First-principles data

[HSE06] AuTlS2 (P4/mbm): mean electron effective mass = 0.34 electron masses
[r2SCAN] CsRb2MgBr5 (Immm): mean electron effective mass = 0.37 electron masses
[r2SCAN] monoclinic Ba2Sr2PbGeS8 (No. 6) (remark: doubtful): mean electron effective mass = 0.71 electron masses
[r2SCAN] triclinic YBi5Sc2O12 (No. 1): mean electron effective mass = 1.28 electron masses
[PBEsol+D3] K3CdH5 (I4/mcm): mean electron effective mass = 0.53 electron masses
[PBEsol] Bi2Sb6Te9S3 (Pm): mean electron effective mass = 0.19 electron masses
[r2SCAN] orthorhombic CaSn2Te3 (No. 71): mean electron effective mass = 0.13 electron masses
[LDA] orthorhombic In5P3S3 (No. 25): mean electron effective mass = 0.11 electron masses